Simulation summary

Zr3CuO (Cmcm) / r2SCAN / bulk modulus 150 GPa
Fe8 Hf3 Mg1 (R3m) / r2SCAN / shear modulus 80.3 GPa / Young's modulus 200 GPa / Poisson ratio 0.25 / density 9.76 g/cm³ / hydrostatic bulk modulus 133 GPa / universal anisotropy index 0.25
Hf2Fe3Ga4 (Fmmm) / r2SCAN / nearest neighbours (Fe–Fe) 2.50 Å / nearest neighbours (Ga–Ga) 2.50 Å / nearest neighbours (Hf–Ga) 2.93 Å
Y2Ir2Zn3 (C2/m) / r2SCAN / plasma frequency 3.72 eV / rms Fermi velocity 4.66 ×10⁵ m/s / resistivity times mean free path 17.4 ×10⁻¹⁶ Ω m² / lowest plasma frequency 3.41 eV / highest plasma frequency 4.12 eV / resistivity times mean free path along best axis 14.6 ×10⁻¹⁶ Ω m²
Ag1 Au7 Sr2 (P-4m2) / r2SCAN / field gradient Vzz (Sr) 4.09 ×10²¹ V/m² / field gradient's asymmetry (Sr) 0.18 / quadrupole coupling size (Sr) 30.2 MHz / highest NQR line (Sr) 5.02 MHz / field gradient Vzz (Ag) 6.19 ×10²¹ V/m² / field gradient's asymmetry (Ag) 0.00
Mn3 Rh4 Si1 (I4/mmm) / r2SCAN / permittivity at 633 nm (ε1) 0.20 / permittivity at 633 nm (ε2) 20
Sr2InSe4 (P-1) / r2SCAN+rVV10 / energy above hull 48 meV/atom / cohesive energy 4.06 eV/atom / density 5.06 g/cm³
TlCaInCl6 (P-31c) / r2SCAN+rVV10 / quadrupole coupling size (Cl) 20.6 MHz / highest NQR line (Cl) 10.7 MHz